Simulation summary

Crystal  Space group  System  Theory  Remark  Result
Sr2TiSnO6  P4/mbm  -  optB88-vdW  -  volume 13 Å3/atom
SiGe  Pmm2  +0.8% biaxial strain in the (001) plane  vdW-DF  -  calculated E_g (direct) 0.593 eV
FeBr2 (iron(II) bromide)  -  2D form  GGA-PBEsol  without LO-TO splitting  ω_max(Γ) 238 cm^-1
cubic perovskite PbMoO3  -  at a pressure of 2 GPa  GGA-PBEsol  -  volume 12 Å3/atom
Ge3N4 (germanium nitride)  I-43d  ε_biax = +0.75% in the (111) plane  GGA-PBEsol  -  CBM effective mass 0.21 mₑ
InGa2AlSb4  R3m  -3% uniaxial strain along [0001]  SevenNet-0 (machine-learned potential)  -  strain-induced change in total energy 3.948 meV per atom; uniaxial stress (+ tensile, − compressive) -1.272 GPa
Cu2PdSn  P2_1/m  ε_biax = +0.5% in the (001) plane  TPSS  -  near-Fermi-level density of states (DOS, window half-width ≈ 0.2 eV) 0.353 states/eV per atom
Sn3Ge4Te7  C2/m  -  PET-MAD-S 1.6 (machine-learned potential)  -  bulk modulus B 40 GPa